Relaxed structures from a DFT study of an N vacancy near the interface of pseudomorphic Al0.5Ga0.5N on GaN(0001)

They can include metastable forms and reference structures, such as a clean host or a free molecule. Learned potentials proposed many of the starting structures, and made any amorphous part.

A periodic cell (Al80Ga240N319, net moment 1 μB), relaxed in HSE06:
639
Lattice="12.7344 11.0283 0 -12.7344 11.0283 0 0 0 25.6158" pbc="T T T"
N 0.003 1.84 0.726
N -4.777 4.593 0.683
N -1.588 4.596 0.728
N 1.59 4.594 0.68
N 4.779 4.595 0.723
N -6.368 7.35 0.682
N -3.18 7.352 0.728
N -0.001 7.35 0.682
N 3.187 7.353 0.725
N 6.367 7.351 0.679
N -11.14 10.11 0.726
N -7.96 10.107 0.68
N -4.772 10.109 0.726
N -1.592 10.106 0.683
N 1.595 10.109 0.727
N 4.774 10.108 0.68
N 7.963 10.111 0.724
N 11.142 10.109 0.681
N -9.552 12.864 0.68
N -6.364 12.865 0.723
N -3.184 12.864 0.68
N 0.004 12.866 0.727
N 3.183 12.864 0.683
N 6.37 12.867 0.727
N 9.55 12.865 0.682
N -4.775 15.621 0.677
N -1.588 15.624 0.724
N 1.591 15.621 0.682
N 4.778 15.623 0.727
N -3.179 18.382 0.723
N 0 18.379 0.68
N 3.187 18.381 0.726
Ga -3.187 3.673 1.336
Ga 0.007 3.679 1.349
Ga 3.178 3.672 1.331
Ga -4.779 6.429 1.336
Ga 1.588 6.429 1.333
Ga 4.783 6.435 1.343
Ga -9.545 9.193 1.347
Ga -6.371 9.186 1.334
Ga -3.177 9.192 1.348
Ga -0.003 9.186 1.337
Ga 3.19 9.192 1.347
Ga 6.364 9.189 1.331
Ga 9.558 9.193 1.346
Ga -11.137 11.95 1.348
Ga -7.963 11.943 1.332
Ga -4.769 11.948 1.346
Ga -1.595 11.943 1.334
Ga 1.598 11.948 1.35
Ga 4.772 11.943 1.336
Ga 11.139 11.945 1.335
Ga 7.965 11.95 1.349
Ga -6.359 14.705 1.342
Ga -3.186 14.7 1.331
Ga 0.007 14.706 1.347
Ga 3.18 14.7 1.336
Ga 6.373 14.706 1.35
Ga -4.776 17.458 1.328
Ga -1.584 17.464 1.345
Ga 1.588 17.458 1.334
Ga 4.781 17.463 1.349
Ga -0.004 20.215 1.334
Ga -1.585 6.436 1.351
N -3.182 3.675 3.298
N 0.006 3.678 3.306
N 3.181 3.673 3.292
N -4.774 6.43 3.298
N -1.585 6.433 3.308
N 1.594 6.431 3.295
N 4.783 6.431 3.299
N -9.547 9.19 3.304
N -6.367 9.187 3.296
N -3.179 9.188 3.304
N 0.003 9.186 3.3
N 3.189 9.189 3.303
N 6.368 9.192 3.291
N 9.556 9.192 3.302
N -11.139 11.948 3.304
N -7.959 11.944 3.293
N -4.77 11.945 3.301
N -1.59 11.943 3.295
N 1.597 11.944 3.307
N 4.776 11.943 3.298
N 7.963 11.949 3.305
N 11.144 11.947 3.297
N -6.359 14.701 3.296
N -3.18 14.7 3.292
N 0.006 14.702 3.303
N 3.184 14.7 3.297
N 6.371 14.703 3.306
N -4.769 17.458 3.288
N -1.585 17.461 3.301
N 1.593 17.458 3.295
N 4.78 17.46 3.305
N 0 20.217 3.295
Ga 0.002 1.839 3.934
Ga -4.772 4.594 3.937
Ga -1.589 4.593 3.935
Ga 1.597 4.597 3.938
Ga 4.779 4.586 3.917
Ga -3.181 7.349 3.933
Ga 0.008 7.35 3.941
Ga 3.188 7.349 3.926
Ga -6.364 7.351 3.936
Ga 6.378 7.354 3.921
Ga -11.142 10.108 3.931
Ga -7.956 10.108 3.934
Ga -4.774 10.106 3.931
Ga -1.588 10.107 3.935
Ga 1.596 10.104 3.936
Ga 4.778 10.106 3.937
Ga 7.961 10.109 3.93
Ga 11.147 10.111 3.935
Ga -9.548 12.865 3.933
Ga -6.364 12.862 3.927
Ga -3.179 12.864 3.932
Ga 0.002 12.863 3.932
Ga 3.188 12.864 3.938
Ga 6.367 12.863 3.935
Ga 9.554 12.867 3.937
Ga -4.769 15.621 3.927
Ga -1.589 15.621 3.929
Ga 1.596 15.622 3.935
Ga 4.777 15.621 3.933
Ga -3.178 18.38 3.927
Ga 0.005 18.38 3.933
Ga 3.185 18.379 3.931
N 0.004 1.843 5.895
N -4.773 4.592 5.896
N -1.587 4.593 5.896
N 1.599 4.601 5.899
N 4.782 4.578 5.872
N -6.364 7.349 5.894
N -3.179 7.348 5.893
N 0.013 7.347 5.902
N 3.197 7.344 5.885
N 6.387 7.356 5.874
N -11.141 10.109 5.891
N -7.957 10.107 5.892
N -4.773 10.104 5.89
N -1.588 10.105 5.893
N 1.601 10.099 5.899
N 4.775 10.101 5.898
N 7.963 10.109 5.89
N 11.147 10.112 5.893
N -9.548 12.865 5.892
N -6.363 12.859 5.886
N -3.179 12.862 5.89
N 0.005 12.861 5.892
N 3.188 12.861 5.897
N 6.366 12.86 5.896
N 9.554 12.867 5.895
N -4.768 15.62 5.885
N -1.586 15.621 5.889
N 1.596 15.62 5.893
N 4.777 15.62 5.893
N -3.173 18.381 5.886
N 0.006 18.38 5.892
N 3.187 18.379 5.891
Ga -3.179 3.676 6.528
Ga 0.008 3.681 6.534
Ga 3.188 3.675 6.523
Ga -4.772 6.43 6.527
Ga -1.585 6.431 6.529
Ga 1.612 6.438 6.54
Ga 4.8 6.42 6.481
Ga -9.549 9.189 6.525
Ga -6.365 9.188 6.525
Ga -3.181 9.186 6.526
Ga 0.004 9.188 6.528
Ga 3.19 9.172 6.537
Ga 6.372 9.189 6.522
Ga 9.555 9.19 6.524
Ga -11.14 11.947 6.526
Ga -7.956 11.946 6.524
Ga -4.771 11.942 6.523
Ga -1.588 11.944 6.525
Ga 1.596 11.94 6.528
Ga 4.777 11.938 6.534
Ga 7.962 11.946 6.527
Ga 11.147 11.95 6.528
Ga -6.359 14.697 6.515
Ga -3.177 14.701 6.521
Ga 0.004 14.7 6.525
Ga 3.187 14.7 6.527
Ga 6.368 14.699 6.528
Ga -4.763 17.459 6.515
Ga -1.585 17.459 6.523
Ga 1.596 17.459 6.525
Ga 4.778 17.458 6.526
Ga 0.003 20.219 6.525
N 4.843 6.396 8.42
N -3.179 3.678 8.486
N 0.015 3.691 8.498
N 3.186 3.679 8.481
N -4.773 6.429 8.485
N -1.581 6.435 8.488
N 1.633 6.454 8.515
N -9.552 9.19 8.485
N -6.368 9.188 8.483
N -3.184 9.186 8.486
N -0.001 9.19 8.483
N 3.187 9.15 8.512
N 6.368 9.189 8.48
N 9.554 9.193 8.485
N -7.959 11.947 8.482
N -4.771 11.94 8.483
N -1.59 11.944 8.482
N 1.595 11.934 8.487
N 4.772 11.927 8.495
N 7.96 11.947 8.487
N -11.142 11.95 8.486
N 11.149 11.955 8.486
N -6.351 14.689 8.473
N -3.175 14.7 8.478
N 0.004 14.698 8.485
N 3.185 14.697 8.485
N 6.366 14.695 8.489
N -4.751 17.457 8.471
N -1.582 17.459 8.483
N 1.596 17.459 8.483
N 4.776 17.457 8.486
N 0.002 20.22 8.483
Ga 0.005 1.849 9.123
Ga -4.775 4.591 9.118
Ga -1.588 4.598 9.124
Ga 1.609 4.617 9.138
Ga 4.792 4.577 9.096
Ga -3.181 7.348 9.121
Ga 3.287 7.298 9.148
Ga 6.396 7.348 9.093
Ga -6.366 7.35 9.117
Ga 0.013 7.357 9.122
Ga -11.143 10.112 9.119
Ga -7.959 10.11 9.116
Ga -4.776 10.104 9.119
Ga -1.592 10.108 9.118
Ga 1.592 10.093 9.123
Ga 4.768 10.086 9.136
Ga 7.958 10.107 9.118
Ga 11.147 10.115 9.116
Ga -9.549 12.871 9.116
Ga -6.363 12.858 9.116
Ga -3.18 12.864 9.114
Ga 0.002 12.859 9.119
Ga 3.184 12.858 9.12
Ga 6.361 12.855 9.123
Ga 9.553 12.868 9.118
Ga -4.765 15.62 9.107
Ga -1.588 15.62 9.116
Ga 1.595 15.62 9.117
Ga 4.774 15.618 9.12
Ga -3.172 18.38 9.115
Ga 0.006 18.382 9.116
Ga 3.184 18.379 9.119
N 0.004 1.867 11.083
N -4.782 4.588 11.076
N -1.597 4.599 11.084
N 4.777 4.586 11.056
N 1.617 4.69 11.098
N -3.199 7.35 11.081
N -6.373 7.354 11.074
N -0.03 7.371 11.073
N 6.386 7.356 11.05
N 4.71 10.041 11.096
N -11.149 10.117 11.079
N -7.964 10.117 11.073
N -4.787 10.109 11.079
N -1.609 10.117 11.075
N 1.559 10.116 11.077
N 7.941 10.106 11.078
N 11.142 10.121 11.074
N 6.343 12.84 11.084
N -9.556 12.886 11.073
N -6.372 12.867 11.076
N -3.187 12.87 11.072
N -0.01 12.867 11.08
N 3.179 12.86 11.077
N 9.547 12.868 11.075
N -4.771 15.626 11.065
N -1.595 15.625 11.077
N 1.593 15.624 11.074
N 4.769 15.618 11.08
N -3.183 18.383 11.076
N 0.002 18.386 11.073
N 3.178 18.381 11.079
Ga 4.739 6.462 11.577
Ga -3.188 3.675 11.719
Ga 0.017 3.718 11.711
Ga 3.177 3.7 11.715
Ga -4.789 6.428 11.717
Ga -1.604 6.436 11.711
Ga -9.554 9.195 11.705
Ga -6.378 9.191 11.716
Ga -3.194 9.191 11.707
Ga -0.027 9.199 11.722
Ga 6.345 9.181 11.712
Ga 9.546 9.196 11.702
Ga -4.779 11.95 11.704
Ga 4.746 11.908 11.721
Ga 7.954 11.945 11.707
Ga -11.143 11.96 11.706
Ga -7.968 11.956 11.714
Ga -1.602 11.95 11.717
Ga 1.585 11.951 11.709
Ga 11.143 11.961 11.716
Ga -6.362 14.71 11.7
Ga -3.187 14.705 11.713
Ga -0.001 14.707 11.705
Ga 3.179 14.698 11.718
Ga 6.359 14.691 11.706
Ga -4.774 17.458 11.71
Ga -1.59 17.466 11.704
Ga 1.588 17.461 11.716
Ga 4.772 17.46 11.706
Ga -0.006 20.223 11.716
Ga 1.606 6.57 11.768
Ga 3.078 9.096 11.75
N 4.771 6.473 13.578
N -3.219 3.661 13.686
N 0.026 3.7 13.664
N 3.146 3.666 13.681
N -4.815 6.416 13.685
N 1.539 6.419 13.731
N -1.573 6.455 13.666
N -9.526 9.211 13.66
N -6.405 9.175 13.684
N -3.164 9.211 13.663
N -0.045 9.178 13.692
N 3.201 9.219 13.7
N 6.329 9.177 13.678
N 9.576 9.211 13.657
N -7.995 11.935 13.681
N -1.631 11.934 13.685
N 4.737 11.928 13.686
N 11.109 11.934 13.683
N -11.116 11.97 13.661
N -4.753 11.97 13.66
N 1.613 11.968 13.664
N 7.985 11.966 13.661
N -6.345 14.732 13.653
N -3.22 14.691 13.681
N 0.025 14.725 13.66
N 3.148 14.686 13.685
N 6.391 14.72 13.66
N -4.816 17.447 13.676
N 1.556 17.446 13.684
N -1.567 17.483 13.659
N 4.799 17.479 13.661
N -0.035 20.204 13.683
Ga 4.766 4.618 14.249
Al 6.344 7.353 14.234
Ga -0.002 1.845 14.277
Al -4.784 4.594 14.265
Ga -1.596 4.6 14.283
Al 1.583 4.596 14.273
Al -6.376 7.353 14.265
Ga -3.193 7.356 14.282
Al -0.021 7.36 14.284
Ga 3.172 7.359 14.286
Ga -11.145 10.115 14.277
Al -7.967 10.113 14.264
Ga -4.783 10.115 14.279
Al -1.606 10.114 14.27
Ga 1.575 10.118 14.293
Al 4.769 10.112 14.27
Ga 7.955 10.11 14.276
Al 11.136 10.112 14.262
Al -9.556 12.872 14.263
Ga -6.373 12.876 14.275
Al -3.193 12.871 14.265
Ga -0.006 12.872 14.281
Al 3.175 12.865 14.268
Ga 6.363 12.866 14.277
Al 9.544 12.867 14.265
Al -4.783 15.627 14.26
Ga -1.595 15.629 14.277
Al 1.585 15.624 14.265
Ga 4.772 15.625 14.279
Ga -3.19 18.385 14.274
Al -0.007 18.383 14.264
Ga 3.18 18.384 14.278
N 6.32 7.332 16.139
N 0.023 1.857 16.236
N -4.814 4.578 16.162
N -1.569 4.614 16.241
N 1.554 4.576 16.169
N 4.798 4.623 16.216
N -6.406 7.336 16.162
N -0.045 7.34 16.177
N -3.164 7.371 16.24
N 3.208 7.369 16.243
N -11.119 10.129 16.236
N -7.997 10.094 16.16
N -4.755 10.13 16.238
N -1.634 10.095 16.166
N 1.609 10.13 16.248
N 4.739 10.094 16.166
N 7.981 10.126 16.234
N 11.105 10.093 16.159
N 3.145 12.849 16.164
N 9.513 12.849 16.162
N -9.587 12.852 16.16
N -6.345 12.888 16.233
N -3.223 12.852 16.161
N 0.022 12.886 16.239
N 6.39 12.884 16.236
N -4.813 15.608 16.156
N -1.569 15.643 16.236
N 1.554 15.607 16.162
N 4.799 15.641 16.237
N -3.163 18.399 16.232
N -0.038 18.364 16.16
N 3.207 18.4 16.237
Ga -3.199 3.672 16.806
Al -0.001 3.68 16.804
Ga 3.173 3.676 16.8
Ga -4.792 6.429 16.807
Al -1.597 6.438 16.808
Ga 1.575 6.43 16.806
Al 4.774 6.439 16.801
Al -9.551 9.196 16.8
Ga -6.383 9.188 16.805
Al -3.187 9.197 16.804
Ga -0.02 9.191 16.815
Al 3.183 9.196 16.801
Ga 6.352 9.182 16.799
Al 9.551 9.195 16.798
Ga -7.973 11.946 16.803
Ga -1.609 11.947 16.807
Ga 4.762 11.944 16.808
Ga 11.129 11.944 16.804
Al -11.142 11.954 16.799
Al -4.777 11.955 16.799
Al 1.59 11.955 16.806
Al 7.958 11.95 16.8
Al -6.37 14.714 16.791
Ga -3.199 14.703 16.803
Al -0.001 14.711 16.801
Ga 3.169 14.701 16.806
Al 6.367 14.708 16.801
Ga -4.796 17.46 16.794
Al -1.593 17.467 16.798
Ga 1.577 17.459 16.805
Al 4.775 17.466 16.801
Ga -0.014 20.216 16.803
N 0.029 3.697 18.698
N -1.564 6.454 18.701
N 4.806 6.454 18.694
N -9.521 9.212 18.695
N -3.155 9.212 18.698
N 3.213 9.212 18.696
N 9.581 9.212 18.693
N -11.112 11.97 18.694
N -4.746 11.97 18.694
N 1.621 11.97 18.7
N 7.989 11.968 18.695
N -6.339 14.728 18.688
N 0.03 14.727 18.696
N 6.397 14.725 18.696
N -1.562 17.484 18.693
N 4.805 17.483 18.696
N -3.22 3.659 18.766
N 3.15 3.661 18.761
N -4.812 6.416 18.766
N 1.555 6.417 18.766
N -6.403 9.174 18.765
N -0.038 9.175 18.772
N 6.332 9.171 18.76
N -7.994 11.931 18.763
N -1.628 11.932 18.766
N 4.74 11.931 18.767
N 11.107 11.93 18.764
N -3.22 14.689 18.763
N 3.148 14.688 18.765
N -4.813 17.446 18.757
N 1.556 17.445 18.764
N -0.035 20.202 18.763
Ga 0.004 1.844 19.334
Al -4.785 4.593 19.334
Ga -1.589 4.601 19.337
Al 1.583 4.593 19.332
Ga 4.78 4.602 19.333
Al -6.378 7.35 19.334
Ga -3.181 7.359 19.337
Al -0.011 7.35 19.335
Ga 3.187 7.359 19.333
Al 6.358 7.35 19.332
Ga -11.138 10.116 19.333
Al -7.969 10.108 19.332
Ga -4.773 10.117 19.334
Al -1.603 10.109 19.337
Ga 1.596 10.116 19.336
Al 4.766 10.107 19.332
Ga 7.963 10.114 19.331
Al 11.133 10.107 19.332
Al -9.56 12.866 19.331
Ga -6.364 12.875 19.331
Al -3.194 12.866 19.333
Ga 0.003 12.874 19.336
Al 3.174 12.865 19.335
Ga 6.372 12.872 19.335
Al 9.541 12.864 19.333
Al -4.787 15.623 19.328
Ga -1.588 15.631 19.333
Al 1.582 15.622 19.334
Ga 4.78 15.63 19.335
Ga -3.181 18.387 19.33
Al -0.01 18.379 19.332
Ga 3.188 18.387 19.334
N -4.813 4.576 21.227
N 1.555 4.576 21.225
N -6.405 7.333 21.227
N -0.038 7.333 21.228
N 6.33 7.333 21.225
N -7.997 10.091 21.225
N -1.63 10.091 21.229
N 4.739 10.09 21.225
N 11.105 10.09 21.225
N -9.588 12.848 21.224
N -3.221 12.848 21.225
N 3.146 12.847 21.228
N 9.513 12.847 21.226
N -4.813 15.605 21.222
N 1.555 15.604 21.226
N -0.037 18.362 21.225
N 0.028 1.856 21.296
N -1.564 4.613 21.298
N 4.804 4.614 21.294
N -3.157 7.371 21.298
N 3.212 7.371 21.295
N -11.114 10.128 21.294
N -4.748 10.128 21.296
N 1.62 10.128 21.297
N 7.987 10.128 21.294
N -6.339 12.886 21.293
N 0.028 12.885 21.297
N 6.396 12.885 21.296
N -1.564 15.642 21.294
N 4.804 15.642 21.296
N -3.156 18.399 21.292
N 3.212 18.399 21.295
Ga -3.196 3.671 21.865
Al 0.003 3.68 21.865
Ga 3.171 3.671 21.863
Ga -4.788 6.428 21.865
Al -1.589 6.437 21.867
Ga 1.58 6.428 21.863
Al 4.779 6.437 21.864
Al -9.548 9.194 21.865
Ga -6.38 9.186 21.864
Al -3.181 9.195 21.867
Ga -0.013 9.186 21.865
Al 3.187 9.194 21.865
Ga 6.355 9.186 21.863
Al 9.554 9.194 21.863
Ga -7.971 11.943 21.862
Ga -1.605 11.943 21.865
Ga 4.764 11.942 21.864
Ga 11.13 11.942 21.864
Al -11.139 11.951 21.864
Al -4.773 11.952 21.864
Al 1.595 11.951 21.866
Al 7.962 11.951 21.865
Al -6.364 14.709 21.863
Ga -3.196 14.7 21.861
Al 0.003 14.709 21.865
Ga 3.172 14.7 21.865
Al 6.37 14.708 21.866
Ga -4.787 17.457 21.861
Al -1.589 17.466 21.863
Ga 1.58 17.457 21.863
Al 4.778 17.465 21.866
Ga -0.012 20.214 21.863
N -3.218 3.657 23.824
N 0.035 3.697 23.761
N 3.149 3.657 23.821
N -4.81 6.414 23.824
N 1.557 6.414 23.822
N -1.557 6.454 23.762
N 4.81 6.454 23.759
N -9.516 9.211 23.76
N -6.402 9.171 23.823
N -3.149 9.21 23.762
N -0.034 9.171 23.824
N 3.218 9.211 23.76
N 6.333 9.171 23.822
N 9.586 9.211 23.759
N -7.993 11.928 23.821
N -1.626 11.928 23.823
N 4.741 11.928 23.823
N 11.108 11.928 23.823
N -11.108 11.968 23.76
N -4.741 11.968 23.759
N 1.627 11.968 23.762
N 7.994 11.968 23.76
N -6.332 14.725 23.758
N -3.217 14.685 23.82
N 0.035 14.725 23.761
N 3.149 14.685 23.824
N 6.402 14.725 23.762
N -4.809 17.442 23.82
N 1.558 17.442 23.822
N -1.557 17.482 23.758
N 4.81 17.482 23.761
N -0.034 20.2 23.822
Ga 0.005 1.842 24.389
Al -4.779 4.593 24.4
Ga -1.587 4.598 24.391
Al 1.588 4.593 24.397
Ga 4.781 4.598 24.387
Al -6.371 7.35 24.399
Ga -3.179 7.355 24.391
Al -0.004 7.35 24.399
Ga 3.189 7.356 24.388
Al 6.364 7.351 24.395
Ga -11.138 10.113 24.389
Al -7.963 10.107 24.397
Ga -4.771 10.112 24.389
Al -1.596 10.107 24.399
Ga 1.597 10.112 24.39
Al 4.771 10.108 24.397
Ga 7.965 10.113 24.388
Al 11.139 10.108 24.397
Al -9.555 12.864 24.396
Ga -6.362 12.869 24.387
Al -3.187 12.864 24.396
Ga 0.005 12.87 24.39
Al 3.18 12.864 24.399
Ga 6.372 12.869 24.39
Al 9.547 12.865 24.399
Al -4.778 15.621 24.395
Ga -1.587 15.627 24.387
Al 1.588 15.622 24.398
Ga 4.78 15.627 24.39
Ga -3.178 18.384 24.387
Al -0.004 18.379 24.397
Ga 3.189 18.384 24.389
